First-principles data

| Compound | Space group | System | Theory | Remark | Result |
|---|---|---|---|---|---|
| ZrAgGa2 | P4/mmm | +3% biaxial strain in the (001) plane, other dimensions held | DFT-PBEsol | - | calculated bandgap 0.00 eV |
| CaFe2Si2 | I4/mmm | -2% uniaxial strain along [100] | DFT (r2SCAN) | - | electronic density of states near the Fermi level (within about 0.2 eV) 0.424 states/eV per atom; spin polarisation near the Fermi level 46.62 %; largest local magnetic moment (spin contribution) 2.249 μ_B; strain energy 1.324 meV per atom; uniaxial tensile stress (negative in compression) -1.490 GPa |
| niobium tungsten ruthenium carbide NbWRuC3 | Cm, monoclinic | - | PET-OMAD-S (machine-learned potential) | - | bulk elastic modulus 323 GPa |
| Sc2AuIn intermetallic | P4/mmm, tetragonal | - | DFT (r2SCAN) | - | ρ × λ parallel to the c axis 11.05 10⁻¹⁶ Ω m² |
| CdSbBr | P21/m, monoclinic | - | DFT (LDA) | doubtful: this method may have relaxed the cell to another structure than the given one | calculated minimum direct band gap 0.812 eV |
| CsRbNa2Ti2O6 | Amm2, orthorhombic | - | PBE0-1/3+SOC | - | atomic volume 15.3 Å³ per atom |
| VPbO2 | R-3m | +3% uniaxial strain along [1-100] | CHGNet 0.3.0 (machine-learned potential) | - | lowest zone-center optical phonon frequency (negative if imaginary) -42.05 cm^-1 |
| Li2Ga2Se3Te | C2 | -1% biaxial strain in the (010) plane | r²SCAN+D3(BJ) | - | calculated bandgap 2.52 eV |
| In2SeS | Cm | - | DD-r²SCANH | - | calculated bandgap 1.96 eV |
| NbTiGeSi3 | C2, monoclinic | - | r²SCAN+D3(BJ) | - | electronic density of states near the Fermi level (within about 0.2 eV) 0.239 states/eV per atom |
| Y4CS3 | I4/mmm | - | PET-OMAD-S (machine-learned potential) | - | G_VRH 60.19 GPa; VRH-averaged elastic modulus E 148.9 GPa; elastic stiffness constant C11 241.9 GPa; elastic stiffness constant C12 22.16 GPa; elastic stiffness constant C13 28.04 GPa; elastic stiffness constant C33 208.7 GPa |
| YScCS | P-3m1, trigonal | - | PET-MAD-S 1.6 (machine-learned potential) | without LO-TO splitting | highest-frequency Γ mode without LO–TO splitting 580 cm^-1 |
| copper indium gallium selenide Cu2InGaSe4 | I-4, tetragonal | ε_[110] = +2%, uniaxial | r²SCAN+D3(BJ)-ATM | - | atomic volume 23.1 Å³ per atom |
| TiCuPt intermetallic | P63/mmc, hexagonal | - | DFT (LDA) | - | calculated bandgap 0.00 eV |
| Li3NbTe4 | P-43m | - | PET-MAD-S 1.6 (machine-learned potential) | - | G_VRH 3.40 GPa; VRH-averaged elastic modulus E 8.96 GPa; elastic stiffness constant C11 22.62 GPa; elastic stiffness constant C12 1.12 GPa; elastic stiffness constant C44 1.16 GPa; Hill-averaged Poisson ratio 0.320 |
| Sc2Se3 (scandium(III) selenide) | Immm, orthorhombic | uniaxial strain ∥ [010]: +1%, transverse dimensions constant | DFT (r2SCAN) | - | average nearest-neighbour interatomic distance 2.689 Å; shortest Sc–neighbor distance in the first coordination shell 2.683 Å; longest Sc–X distance (X = first-shell neighbor) 2.734 Å |